With PBE0, we obtain for spinel zinc thiochromite (remark: without LO-TO splitting) a maximum zone-center phonon frequency (no LO-TO splitting) of 390 1/cm. With PET-OMat, harmonic, on a structure that the potential relaxed and DFT didn't, we obtain for MAX-phase V₂GeC (remark: without LO-TO splitting) a maximum zone-center phonon frequency (no LO-TO splitting) of 651 1/cm.